DFT results

With hybrid DFT (HSE06), we obtain for CuSnF6 (copper tin fluoride) (P-1) a calculated VBM–CBM gap of 4.60 eV.
With DFT (r2SCAN), we obtain for Ho5In3 intermetallic (P63/mcm) a volume-normalised absorption cross-section of a small spherical particle in water over 400–700 nm of 24 μm²/μm³ and a volume-normalised absorption cross-section of a small spherical particle in water over 700–1350 nm of 6.1 μm²/μm³.
With DFT (r2SCAN), we obtain for MnFe3 intermetallic (P63/mmc) a ħω_p of 3.03 eV, a root-mean-square Fermi velocity of 2.29 ×10⁵ m/s, an electrical resistivity times electron MFP of 15.2 ×10⁻¹⁶ Ω m², a minimum plasma energy ħω_p of 2.82 eV, a maximum Drude plasma frequency of 3.42 eV and a product of resistivity and electron mean free path along the most favourable axis of 11.6 ×10⁻¹⁶ Ω m².
Calculations on K3TaI2Cl6 (C2/m) with r²SCAN+rVV10 yield an avg. Bader charge (K) of 0.86 e, an avg. Bader charge (Ta) of 2.62 e, an avg. Bader charge (I) of -0.79 e and an avg. Bader charge (Cl) of -0.60 e.
Calculations on Mg3Rh5B2 (magnesium rhodium boride) (P4/mbm) with DFT (r2SCAN) yield an optical dielectric constant (real part, 633 nm) of -1.8 and an imaginary part of the dielectric function at 633 nm of 14.
Calculations on NH4Sn(HPO4)F (Pnma) with r²SCAN+rVV10 yield an avg. Bader charge (N) of -1.16 e, an avg. Bader charge (H) of 0.54 e, an avg. Bader charge (Sn) of 1.48 e, an avg. Bader charge (P) of 3.87 e, an avg. Bader charge (O) of -1.52 e and an avg. Bader charge (F) of -0.79 e.
Calculations on Sc11Pt4Ga9 intermetallic (Cmmm) with DFT (r2SCAN) yield a N(E_F) including spin-orbit coupling of 0.44 per eV per atom.
With DFT (r2SCAN), we obtain for WPt12Sn3 intermetallic (P4/mmm) a per-atom electron population of the occupied W(5d) states of 4.7, a normalized first moment of the occupied W 5d projected density of states about E_F of -4.12 eV, a per-atom electron population of the occupied Pt(5d) states of 9.0, a normalized first moment of the occupied Pt 5d projected density of states about E_F of -3.91 eV, a per-atom electron population of the occupied Sn(5s) states of 1.4 and a normalized first moment of the occupied Sn 5s projected density of states about E_F of -8.71 eV.
With r²SCAN+U, we obtain for Rb2AlPu3O12 (C2/m) a per-atom electron population of the occupied Rb(4p) states of 6.0, a DOS-weighted average of E − E_VBM over occupied Rb 4p states of -9.52 eV, a per-atom electron population of the occupied Al(3p) states of 0.6, a DOS-weighted average of E − E_VBM over occupied Al 3p states of -4.48 eV, a per-atom electron population of the occupied Pu(6d) states of 1.6 and a DOS-weighted average of E − E_VBM over occupied Pu 6d states of -3.51 eV.
With DFT (r2SCAN), we obtain for In (Fm-3m) an avg. Bader vol. (In) of 26.2 Å³.
Calculations on InV2Cl6 (indium vanadium chloride) (P-31m) with r²SCAN+U+rVV10 yield a calculated VBM–CBM gap of 0.00 eV.
With DFT (r2SCAN), we obtain for TaRuRhPd intermetallic (Pmmm) a formation energy from the elements of -0.42 eV/atom.